DFT results

## Cr<sub>4</sub>Mn<sub>3</sub>Zn<sub>2</sub>SbSe<sub>3</sub>S<sub>5</sub> (P31m)
DFT-r2SCAN results
formation energy per atom: -0.68 eV per atom

## SiO<sub>2</sub>(001) (P4<sub>1</sub>2<sub>1</sub>2) deposited on ferroelectric orthorhombic HfO<sub>2</sub>(100)
r²SCAN+rVV10 with HSE06 band edges results
valence band discontinuity ΔE<sub>v</sub> (positive if higher in the film): -0.913 eV
conduction band discontinuity ΔE<sub>c</sub> (positive if higher in the film): 0.602 eV

## Cr(110)/N-terminated tungsten carbide-structured TaN(10−12) interface
r²SCAN+rVV10 results
work of separation: 3.33 J/m2
work of adhesion W<sub>ad</sub> (at most 2γ_metal): 3.33 J/m2
contact angle: 86.4 degrees
interfacial separation: 1.34 Å

## TaNbCH (P3m1)
DFT-r2SCAN results
shear modulus G: 123 GPa
Young's modulus of elasticity: 316 GPa

## α-NaFeO2-type HfSrN<sub>2</sub> (R-3m)
DFT-HSE06 results
theoretical minimum direct band gap: 1.85 eV

## magnesium tantalum nitride (Mg<sub>2</sub>TaN<sub>2</sub>) (P-3m1)
vdW-DF-cx results
exothermicity of the reaction with Mg(s): 0.00 eV per Mg atom

## cubic Ge(110) deposited on orthorhombic La<sub>2</sub>TiO<sub>5</sub>(001)
r²SCAN+rVV10 with HSE06 band edges results
valence band discontinuity ΔE<sub>v</sub> (positive if higher in the film): 3.45 eV
conduction band discontinuity ΔE<sub>c</sub> (positive if higher in the film): -0.973 eV

## molybdenum boride (Mo<sub>5</sub>B<sub>6</sub>) (Cmmm), (111) face
DFT-r2SCAN results
work function: 4.77 eV